First-principles data

We ran PBEsol, harmonic on TiHfSr4O8 (space group Cmmm) and found that its lowest non-acoustic phonon frequency at Γ using the PBEsol functional (negative values denote imaginary modes) is -76 1/cm, its highest Γ-point phonon frequency without LO-TO splitting (PBEsol) is 840 1/cm, its lowest phonon frequency at cell-doubling q-points (PBEsol, negative if imaginary) is -77 1/cm, its most negative imaginary-mode wavenumber calculated with the PBEsol functional (0 if none) is -77 1/cm and its maximum lattice vibrational frequency at the PBEsol level is 840 1/cm.